Simulation summary

1. Ru$_{2}$Al$_{3}$ [I4/mmm], vacancy-assisted Be migration, substituting for Ru, as a complex with a vacant Ru site: optB86b-vdW on r²SCAN geometries (remark: the same calculation in r2SCAN missed its lab check) activation energy of diffusion at a fixed vacancy concentration 2.55 eV
2. ZrN (zirconium nitride) [Fm-3m], vacancy-assisted Sc migration, substituting for Zr, as a complex with a vacant Zr site: optB86b-vdW on r²SCAN geometries (remark: the same calculation in r2SCAN missed its lab check) activation energy of diffusion at a fixed vacancy concentration 4.45 eV
3. IrAl [Pm-3m], vacancy-assisted Mo migration, substituting for Ir, as a complex with a vacant Ir site: PBEsol on r²SCAN geometries (remark: the same calculation in r2SCAN missed its lab check; may not be converged with the cell's size; a structure wasn't relaxed in its final electronic state; an upper bound) activation energy of diffusion at a fixed vacancy concentration 5.14 eV
4. CoSi$_{2}$ (cobalt disilicide) [Fm-3m], vacancy-assisted Ir migration, substituting for Co, as a complex with a vacant Co site: RPBE on r²SCAN geometries (remark: the same calculation in r2SCAN missed its lab check; an upper bound) activation energy of diffusion at a fixed vacancy concentration 2.19 eV
5. AuAl2 [Fm-3m], Bi migration by the vacancy mechanism, on Al's site, paired with a vacancy of Al: PBEsol on r²SCAN geometries (remark: the same calculation in r2SCAN missed its lab check; an upper bound) activation energy of diffusion at a fixed vacancy concentration 0.34 eV
6. Mo$_{3}$Si (trimolybdenum silicide) [Pm-3n], vacancy-assisted Cd migration, substituting for Mo, as a complex with a vacant Mo site: RPBE on r²SCAN geometries (remark: the same calculation in r2SCAN missed its lab check; an upper bound) activation energy of diffusion at a fixed vacancy concentration 1.74 eV
7. TaN (tantalum nitride) [P-6m2], vacancy-assisted Na migration, substituting for Ta, as a complex with a vacant Ta site: DFT-r2SCAN (remark: this method missed its lab check; a structure wasn't relaxed in its final electronic state) activation energy of diffusion at a fixed vacancy concentration 2.37 eV
8. IrSi (iridium monosilicide) [Pnma], vacancy-assisted Ag migration, Si sublattice, paired with V_Si, lattice parameters b < a < c: RPBE on r²SCAN geometries (remark: the same calculation in r2SCAN missed its lab check) activation energy of diffusion at a fixed vacancy concentration 0.52 eV